First-principles data

With r²SCAN+rVV10, we obtain for BiNd2 in I4/mmm a volume-specific absorption cross-section σ_abs/V of a small sphere in H₂O (400–700 nm) of 15 μm²/μm³ and a volume-specific absorption cross-section σ_abs/V of a small sphere in H₂O (700–1350 nm) of 7.6 μm²/μm³.
With r2SCAN, we obtain for S3SiY4 in Pm-3m a volume-specific absorption cross-section σ_abs/V of a small sphere in H₂O (400–700 nm) of 23 μm²/μm³ and a volume-specific absorption cross-section σ_abs/V of a small sphere in H₂O (700–1350 nm) of 17 μm²/μm³.
With r2SCAN, we obtain for Pt8Ta in I4/mmm a volume-specific absorption cross-section σ_abs/V of a small sphere in H₂O (400–700 nm) of 10 μm²/μm³ and a volume-specific absorption cross-section σ_abs/V of a small sphere in H₂O (700–1350 nm) of 3.6 μm²/μm³.
With r2SCAN, we obtain for La3Rh2CuIn3 in P-62m a volume-specific absorption cross-section σ_abs/V of a small sphere in H₂O (400–700 nm) of 16 μm²/μm³ and a volume-specific absorption cross-section σ_abs/V of a small sphere in H₂O (700–1350 nm) of 5.3 μm²/μm³.
With r2SCAN, we obtain for NbPt6Zn in P4/mmm a volume-specific absorption cross-section σ_abs/V of a small sphere in H₂O (400–700 nm) of 7.6 μm²/μm³ and a volume-specific absorption cross-section σ_abs/V of a small sphere in H₂O (700–1350 nm) of 2.9 μm²/μm³.
Calculations on OScZnZr2 in P4/mmm with r2SCAN yield a volume-specific absorption cross-section σ_abs/V of a small sphere in H₂O (400–700 nm) of 13 μm²/μm³ and a volume-specific absorption cross-section σ_abs/V of a small sphere in H₂O (700–1350 nm) of 6.0 μm²/μm³.
With r²SCAN+rVV10, we obtain for Ba2CuRh in R3m a volume-specific absorption cross-section σ_abs/V of a small sphere in H₂O (400–700 nm) of 21 μm²/μm³ and a volume-specific absorption cross-section σ_abs/V of a small sphere in H₂O (700–1350 nm) of 9.8 μm²/μm³.
Calculations on IrLa2Pd3Sb4 in P-4m2 with r2SCAN yield a volume-specific absorption cross-section σ_abs/V of a small sphere in H₂O (400–700 nm) of 18 μm²/μm³ and a volume-specific absorption cross-section σ_abs/V of a small sphere in H₂O (700–1350 nm) of 7.4 μm²/μm³.
With r2SCAN, we obtain for AcAlPd4 in Cmmm a volume-specific absorption cross-section σ_abs/V of a small sphere in H₂O (400–700 nm) of 19 μm²/μm³ and a volume-specific absorption cross-section σ_abs/V of a small sphere in H₂O (700–1350 nm) of 5.0 μm²/μm³.
Calculations on CoFe3Sc2 in R-3m with r2SCAN yield a volume-specific absorption cross-section σ_abs/V of a small sphere in H₂O (400–700 nm) of 15 μm²/μm³ and a volume-specific absorption cross-section σ_abs/V of a small sphere in H₂O (700–1350 nm) of 3.7 μm²/μm³.
Calculations on Ba2In3Sn in Cm with r2SCAN yield a volume-specific absorption cross-section σ_abs/V of a small sphere in H₂O (400–700 nm) of 12 μm²/μm³ and a volume-specific absorption cross-section σ_abs/V of a small sphere in H₂O (700–1350 nm) of 4.9 μm²/μm³.
Calculations on Ga2SbSn in I-42d with r²SCAN+rVV10 yield a volume-specific absorption cross-section σ_abs/V of a small sphere in H₂O (400–700 nm) of 11 μm²/μm³ and a volume-specific absorption cross-section σ_abs/V of a small sphere in H₂O (700–1350 nm) of 14 μm²/μm³.